Computed values

## Na₂CdPb (F4̄3m), (110)-oriented surface, 5.3 Å slab
PBE results
calculated band gap: 0.00 eV

## HfMoN₂ (P6̄m2), (112̄0)-oriented surface, 8.9 Å slab
PBEsol results
density of states within about 0.2 eV of the Fermi level: 0.610 states/eV per atom

## InGa₃Se₃S (P3m1), substitutional cadmium impurity at the gallium site (site 1 of 3), doped with 8.33% cadmium
PBE+D3(BJ) results
lattice constant a: 3.824 Å
lattice constant c: 15.73 Å
mean distance from the doped site to its 4 nearest neighbours: 2.594 Å
change in volume per atom: 0.471 %

## w-BN (P63mc), (10-10) surface, 8.8 Å film
optB88-vdW results
remark: doubtful: it includes the strain energy of another functional's geometry
surface energy: 2.59 J/m2